DFT results

| formula | symmetry | system | method | effective mass of electrons [m_0] |
|---|---|---|---|---|
| carbon dioxide phase III | - | +1.2% uniaxial strain parallel to [100] | r2SCAN-L | 0.74 |
| calcium acetylide | #2 | - | optB88-vdW | 0.44 |